{"formula": "Hf2FePd intermetallic", "sg": "P4/mmm", "xc": "r²SCAN", "theoretical band gap with spin-orbit coupling [eV]": 0.00}